Simulation summary

| Crystal | Symmetry | Case | Functional | Result |
|---|---|---|---|---|
| ZrTi$_{3}$O$_{8}$ | C2/m, no. 12 | +2% (001) biaxial strain, out-of-plane dimension fixed | PET-MAD-S 1.6 (machine-learned potential) | elastic strain energy 13.77 meV per atom; mean in-plane normal stress in the tension-positive convention 9.735 GPa |
| rutile GeO$_{2}$ | P4$_{2}$/mnm, no. 136 | +2.25% (110) biaxial strain, out-of-plane dimension fixed | rigid-ion Morse (force field) | elastic strain energy 20.05 meV per atom; mean in-plane normal stress in the tension-positive convention 14.36 GPa |
| ZnO | - | sheet, +3% biaxial strain in its plane | rigid-ion Morse (force field) | elastic strain energy 34.55 meV per atom; mean in-plane 2D stress (positive = tensile) 4.231 N/m |
| xenotime YPO$_{4}$ | I4$_{1}$/amd, no. 141 | [100], [001] shear strain component = +6.75% | PBEsol | elastic strain energy 12.36 meV per atom; shear stress σ$_{s}$ 4.915 GPa |